Sn2SSe3 (P-3m1), +1% biaxial strain in the (0001) plane by DFT (LDA) -> orientationally averaged effective hole mass (harmonic average) 0.838 m₀
NbScSr2O6 (P4/mmm) by DFT-PBE (remark: doubtful) -> orientationally averaged effective hole mass (harmonic average) 1.463 m₀
ZnAl6SiN8 (Pm) by DFT-PBE -> orientationally averaged effective hole mass (harmonic average) 1.230 m₀, VRH shear modulus G 117.7 GPa, isotropic Young's modulus in the Voigt–Reuss–Hill (VRH) scheme 293.0 GPa
Al2B3N5 (C2), -1.5% (001) biaxial strain by DFT-PBEsol -> orientationally averaged effective hole mass (harmonic average) 0.649 m₀, E_strain 6.789 meV atom⁻¹, mean in-plane stress σ_∥ (positive = tensile) -9.351 GPa
SnSe2 (I-42d) by DFT-PBE -> orientationally averaged effective hole mass (harmonic average) 0.524 m₀, VRH shear modulus G 6.09 GPa, isotropic Young's modulus in the Voigt–Reuss–Hill (VRH) scheme 15.19 GPa, elastic tensor component C11 18.10 GPa, elastic tensor component C12 0.22 GPa
ZnNiTi2O6 (R3) by DFT-PBE (remark: doubtful) -> orientationally averaged effective hole mass (harmonic average) 4.211 m₀
TaSbMo2O11 (R3m) by r²SCAN+rVV10 -> orientationally averaged effective hole mass (harmonic average) 2.411 m₀
HfCl4 (P2/c), under uniaxial strain of +1% in the [001] direction by GLLB-SC (remark: doubtful) -> orientationally averaged effective hole mass (harmonic average) 1.816 m₀
AlB6N7 (Fmm2), at 2 GPa by r²SCAN+D3(BJ) -> orientationally averaged effective hole mass (harmonic average) 1.181 m₀
ZrMgO3 (Cm), -3.6% (001) biaxial strain by DFT-PBE -> orientationally averaged effective hole mass (harmonic average) 1.689 m₀, E_strain 28.64 meV atom⁻¹, mean in-plane stress σ_∥ (positive = tensile) -10.39 GPa
ZnSiN2 (R3m) by DFT (r2SCAN) -> orientationally averaged effective hole mass (harmonic average) 0.626 m₀
ordered HfS1.75Se0.25 (P3m1), -1.5% (0001) biaxial strain by PBE+D3(BJ) (remark: doubtful) -> orientationally averaged effective hole mass (harmonic average) 0.376 m₀